ZnAlPS (R3m), boron replacing zinc, substitution level 1/16
functional: r2SCAN+SOC
remark: doubtful
substitution energy: 3.83 eV

titanium silicide Ti5Si3 (P6_3/mcm), hafnium at the titanium position (HfTi) (8-fold site), 1 out of 30
functional: DFT-PBEsol
substitution energy: 0.69 eV

cesium beryllium chloride CsBeCl3 (C2/m), iodine at the chlorine position (ICl) (3-fold site), 1 out of 18
functional: SCAN+rVV10
remark: doubtful: it includes the strain energy of another functional's geometry
substitution energy: 1.36 eV

ScNiCu intermetallic (I4mm), palladium at the copper position (PdCu), 1 out of 9
functional: DFT-HSE06
substitution energy: -0.99 eV

y-Y2Si2O7, selenium at the oxygen position (SeO) (site 5 of 5), 1 out of 28
functional: DFT-PBEsol
remark: doubtful: the cell isn't fully relaxed
substitution energy: 4.77 eV

CsSbF4 (C2), chlorine at the fluorine position (ClF) (1-fold site), 1 out of 16
functional: WC
remark: doubtful: it includes the strain energy of another functional's geometry
substitution energy: 1.86 eV

Zn2SeTe (Cm), Bi substituting for Te (site 2 of 3), 1 in 9
functional: DFT-PBEsol
remark: doubtful
substitution energy: 1.87 eV

ordered In0.5Ga0.5P0.5Sb0.5 (I2_12_12_1), arsenic at the phosphorus position (AsP), 1 out of 8
functional: DFT-PBEsol
substitution energy: 0.07 eV

vanadium nickel selenide VNi3Se4 (P-43m), manganese at the vanadium position (Mn_{V}), 1 out of 4
functional: DFT-r2SCAN
remark: doubtful: the cells may be in different spin or electronic states, so their differences needn't come from the stated change
substitution energy: 0.56 eV

palladium silicide Pd2Si (P31m), arsenic at the silicon position (AsSi) (site 2 of 2), 1 out of 9
functional: PET-MAD-S 1.6 (machine-learned potential)
substitution energy: 0.78 eV

Y4CuIn intermetallic (P2_1/m), scandium at the yttrium position (ScY) (12-fold site), 1 out of 16
functional: DFT-PBEsol
substitution energy: 0.14 eV

RuCu3Al8 (Pm-3m), Cd substituting for Al, 1 in 32
functional: DFT-r2SCAN
substitution energy: 1.07 eV

vanadium nickel silicide V2NiSi2 (C2/m), copper at the nickel position (Cu_{Ni}), 1 out of 6
functional: MACE-MPA-0 (machine-learned potential)
substitution energy: 0.95 eV

zinc telluride ZnTe (P6_422), tungsten at the zinc position (WZn), 1 out of 12
functional: PET-OMat-S (machine-learned potential)
substitution energy: 4.28 eV

L12-ordered Au3Cu, nickel at the gold position (NiAu), 1 out of 24
functional: r2SCAN+rVV10
substitution energy: 0.24 eV

Ga5Al3P5As3 (Pm), S substituting for P (site 5 of 5), 1 in 10
functional: r2SCAN+D4
substitution energy: 0.24 eV

CoPt3 intermetallic (Pm-3m), molybdenum at the platinum position (MoPt), 1 out of 24
functional: DFT-PBEsol
substitution energy: -0.76 eV

Zr2Ni12Si7 (P-3), Ga substituting for Si (6-fold site), 1 in 14
functional: DFT-r2SCAN
substitution energy: 0.24 eV

NiAs-type PtSn (P63/mmc), Lu substituting for Pt, 1 in 16
functional: DFT-PBEsol
remark: doubtful
substitution energy: 1.24 eV

Pd3Al intermetallic (I4/mcm), lead at the aluminum position (PbAl), 1 out of 8
functional: r2SCAN+SOC
remark: doubtful: it includes the strain energy of another functional's geometry
substitution energy: 1.83 eV

ordered Rb0.5K1.5AuP (Pm), strontium at the potassium position (SrK) (site 2 of 3), 1 out of 12
functional: DFT-r2SCAN
remark: doubtful
substitution energy: 0.27 eV

ordered Mg0.6Hg0.4Se (I-4m2), antimony at the selenium position (SbSe) (next to 4 Hg), 1 out of 25
functional: OFR2
remark: doubtful: it includes the strain energy of another functional's geometry
substitution energy: 1.45 eV

alpha-Zn3P2 (P4_2/nmc), selenium at the zinc position (SeZn) (site 3 of 3), 1 out of 24
functional: r2SCAN+SOC
substitution energy: 1.54 eV

KFeFCl2 (P4/mmm), Br substituting for F, 1 in 6
functional: r2SCAN+rVV10
substitution energy: 3.09 eV